{"compound": "CLu5N4", "space_group": "I4/mmm", "method": "r2SCAN, from the Fermi surface", "average plasma frequency ωp [eV]": 3.22}
{"compound": "Bi2Co4O9", "space_group": "Pbam", "method": "r2SCAN+U", "ρ_calc [g cm⁻³]": 7.15, "energy above the convex hull of competing phases [meV per atom]": 61}